{"formula": "tetragonal Zn3FeSc4", "sg": "P4/mmm, no. 123", "xc": "GGA-PBEsol", "lowest optical phonon at the zone centre (negative if imaginary) [cm⁻¹]": 74.97}
{"formula": "monoclinic Zn2IrY8", "sg": "C2/m, no. 12", "xc": "GGA-PBEsol", "lowest optical phonon at the zone centre (negative if imaginary) [cm⁻¹]": 42.92}
{"formula": "tetragonal CoSc2Mg", "sg": "P4/mmm, no. 123", "xc": "PET-OMat-S (machine-learned potential)", "lowest optical phonon at the zone centre (negative if imaginary) [cm⁻¹]": 128.5}
{"formula": "rhombohedral ZnAg2Sr", "sg": "R-3m, no. 166", "xc": "PET-OMat-S (machine-learned potential)", "lowest optical phonon at the zone centre (negative if imaginary) [cm⁻¹]": 37.52}
{"formula": "cubic Al2AgCo", "sg": "Fm-3m, no. 225", "xc": "GGA-PBEsol", "lowest optical phonon at the zone centre (negative if imaginary) [cm⁻¹]": 130.0}
{"formula": "Y2NiZn", "sg": "P4/mmm", "xc": "GGA-PBEsol", "lowest optical phonon at the zone centre (negative if imaginary) [cm⁻¹]": 95.33}
{"formula": "hexagonal AlNi3Ta2", "sg": "P63/mmc, no. 194", "xc": "MACE-MPA-0 (machine-learned potential)", "lowest optical phonon at the zone centre (negative if imaginary) [cm⁻¹]": 50.71}
{"formula": "tetragonal GaIr2Ti", "sg": "I4/mmm, no. 139", "xc": "GGA-PBEsol", "lowest optical phonon at the zone centre (negative if imaginary) [cm⁻¹]": 117.2}
{"formula": "cubic RuMnNbTi", "sg": "F-43m, no. 216", "xc": "GGA-PBEsol", "lowest optical phonon at the zone centre (negative if imaginary) [cm⁻¹]": 220.9}
{"formula": "tetragonal MoW4Ta3", "sg": "P4/mmm, no. 123", "xc": "PET-OMAD-S (machine-learned potential)", "lowest optical phonon at the zone centre (negative if imaginary) [cm⁻¹]": 54.67}
{"formula": "Ta3Mo5", "sg": "I4mm", "xc": "GGA-PBEsol", "lowest optical phonon at the zone centre (negative if imaginary) [cm⁻¹]": 131.5}
{"formula": "Mn6FeCo5", "sg": "Immm", "xc": "PET-OMat-S (machine-learned potential)", "lowest optical phonon at the zone centre (negative if imaginary) [cm⁻¹]": 148.5}
{"formula": "tetragonal ScSrP", "sg": "P4/nmm, no. 129", "xc": "GGA-PBEsol", "lowest optical phonon at the zone centre (negative if imaginary) [cm⁻¹]": 73.48}
{"formula": "Sc2Te", "sg": "C2/m", "xc": "GGA-PBEsol", "lowest optical phonon at the zone centre (negative if imaginary) [cm⁻¹]": 48.35}
{"formula": "hexagonal Al5Mn", "sg": "P-62m, no. 189", "xc": "PET-OMat-S (machine-learned potential)", "lowest optical phonon at the zone centre (negative if imaginary) [cm⁻¹]": 115.2}
{"formula": "VGaO2", "sg": "R-3m", "xc": "GGA-PBEsol", "lowest optical phonon at the zone centre (negative if imaginary) [cm⁻¹]": 85.01}
{"formula": "rhombohedral Zn2IrSr", "sg": "R-3m, no. 166", "xc": "GGA-PBEsol", "lowest optical phonon at the zone centre (negative if imaginary) [cm⁻¹]": 54.91}
{"formula": "tetragonal PtIrTiMg", "sg": "I-4m2, no. 119", "xc": "GGA-PBEsol", "lowest optical phonon at the zone centre (negative if imaginary) [cm⁻¹]": 121.9}
{"formula": "MoRh2Co", "sg": "I4/mmm", "xc": "GGA-PBEsol", "lowest optical phonon at the zone centre (negative if imaginary) [cm⁻¹]": 149.4}
{"formula": "hexagonal GaScMg", "sg": "P-62m, no. 189", "xc": "MACE-MPA-0 (machine-learned potential)", "lowest optical phonon at the zone centre (negative if imaginary) [cm⁻¹]": 112.2}
{"formula": "monoclinic Al2CuSe3I", "sg": "Cm, no. 8", "xc": "PET-OMat-S+D3(BJ) (machine-learned potential)", "lowest optical phonon at the zone centre (negative if imaginary) [cm⁻¹]": 39.71}
{"formula": "tetragonal AlGaBaTe4", "sg": "P4/nbm, no. 125", "xc": "PET-OMat-S (machine-learned potential)", "lowest optical phonon at the zone centre (negative if imaginary) [cm⁻¹]": 26.52}
{"formula": "tetragonal PdCo2Sc3", "sg": "P4/mmm, no. 123", "xc": "SevenNet-0 (machine-learned potential)", "lowest optical phonon at the zone centre (negative if imaginary) [cm⁻¹]": 63.42}
{"formula": "tetragonal FeRu3Sc4", "sg": "I4/mmm, no. 139", "xc": "GGA-PBEsol", "lowest optical phonon at the zone centre (negative if imaginary) [cm⁻¹]": 114.3}
{"formula": "rhombohedral Ag8LaTe6", "sg": "R-3, no. 148", "xc": "GGA-PBEsol", "lowest optical phonon at the zone centre (negative if imaginary) [cm⁻¹]": 16.56}
{"formula": "tetragonal ordered Ta2W0.5Mo0.5", "sg": "P4/mmm, no. 123", "xc": "EAM (force field)", "lowest optical phonon at the zone centre (negative if imaginary) [cm⁻¹]": 73.21}
{"formula": "trigonal Ni2SnSe3", "sg": "P-3m1, no. 164", "xc": "MACE-MPA-0 (machine-learned potential)", "lowest optical phonon at the zone centre (negative if imaginary) [cm⁻¹]": 61.51}
{"formula": "rhombohedral GaV2C", "sg": "R3m, no. 160", "xc": "GGA-PBEsol", "lowest optical phonon at the zone centre (negative if imaginary) [cm⁻¹]": 123.8}
{"formula": "orthorhombic B2NP", "sg": "Pmc21, no. 26", "xc": "GGA-PBEsol", "lowest optical phonon at the zone centre (negative if imaginary) [cm⁻¹]": 241.9}
{"formula": "rhombohedral Ni2CoRu", "sg": "R-3m, no. 166", "xc": "PET-OMat-S (machine-learned potential)", "lowest optical phonon at the zone centre (negative if imaginary) [cm⁻¹]": 101.8}
{"formula": "tetragonal ordered Hf1.5Ti0.5Pd", "sg": "P4mm, no. 99", "xc": "MACE-MPA-0 (machine-learned potential)", "lowest optical phonon at the zone centre (negative if imaginary) [cm⁻¹]": 61.01}
{"formula": "trigonal VMnInF6", "sg": "P312, no. 149", "xc": "GGA-PBEsol", "lowest optical phonon at the zone centre (negative if imaginary) [cm⁻¹]": -586.6}